Simulation summary

Within rev-vdW-DF2//r2SCAN+rVV10, the reaction SiH2(NEt2)2 → SiH(NEt2)2* + H* (SiH2(NEt2)2 = bis(diethylamino)silane) at a full inhibitor layer of butanethiol (bound by BuSH → C4H9S* + ½ H2; 5.7 per nm²) on clean Ru(0001) (1.57 nm² cell) (remark: not checked against measurements; a surface atom is drawn up, over an unknown barrier; from a constrained structure, not a true saddle; the inhibitors move aside, over an unknown barrier) is found to have a transition-state energy (relative to the separated reactants) of 5.67 eV and an activation barrier (from the adsorbed state) of 6.19 eV.

Within transition-state theory on r2SCAN+rVV10, dicarbonyl(cyclopentadienyl)cobalt adsorbed on a full inhibitor layer of bis(dimethylamino)dimethylsilane (bound by SiMe2(NMe2)2 + H* → SiC4H12N* + C2H7N; 2.1 per nm²) on a-SiO₂ with an OH site density of 4.1 sites/nm² (1.45 nm² cell, gas at 10 Pa) (remark: not checked against measurements; one patch of a glass that a learned potential made; the slab has a lower form; with estimated vibrations) is found to have a log10 of the equilibrium fractional coverage by the intact molecule, ignoring reactions (250 °C) of -7.7.